Calculated properties

| crystal | case | functional | remark | In 1s BE shift (initial state only) vs. mean In BE of the defect-free film [eV] | initial-state indium 1s core-electron binding energy minus that of the same atom without the defect [eV] |
|---|---|---|---|---|---|
| amorphous InGaZnO4 of low density (5.53 g/cm³) | In atom (bonded to 5 O and 1 H; to 6 O without the defect; 1.95 Å from the defect) at an O vacancy holding one H (charge -1; as H on metal; the missing O was bonded to 2 In and 1 Zn; nearest metals In at 2.0 Å, In at 2.1 Å, Zn at 2.7 Å, Zn at 3.5 Å and In at 3.6 Å) | r2SCAN | not checked against measurements; a learned potential made the glass; it may ionize in a larger cell; metals trap two of the electrons, and in HSE06 such forms are almost never as stable as charge +1; without the cell's charged background, about 0.2 eV higher per unit of positive charge; with the core hole its sign may differ | 0.37 | 0.51 |